DFT results

## hexagonal CaGaSi (space group P6₃/mmc)
DFT-r2SCAN results
volume-normalized absorption cross section of a small nanosphere in water (400–700 nm): 12 μm²/μm³
volume-normalized absorption cross section of a small nanosphere in water (700–1350 nm): 11 μm²/μm³

## tetragonal ZnGa₂Al₉ (space group P4/mmm)
DFT-r2SCAN results
volume-normalized absorption cross section of a small nanosphere in water (400–700 nm): 2.5 μm²/μm³
volume-normalized absorption cross section of a small nanosphere in water (700–1350 nm): 1.1 μm²/μm³

## orthorhombic V₂Rh₃Ir₃ (space group Pmmm)
DFT-r2SCAN results
volume-normalized absorption cross section of a small nanosphere in water (400–700 nm): 5.5 μm²/μm³
volume-normalized absorption cross section of a small nanosphere in water (700–1350 nm): 2.0 μm²/μm³

## tetragonal Y₅AgTe₄ (space group I4/m)
r2SCAN+rVV10 results
volume-normalized absorption cross section of a small nanosphere in water (400–700 nm): 22 μm²/μm³
volume-normalized absorption cross section of a small nanosphere in water (700–1350 nm): 9.8 μm²/μm³